| Crystal | Space group | System | Theory | γ_surf [J m⁻²] |
|---|---|---|---|---|
| Hf₆SnC | R3̄, rhombohedral | (112̄0) surface, 8.5 Å film | PET-OMAD-S (machine-learned potential) | 1.77 |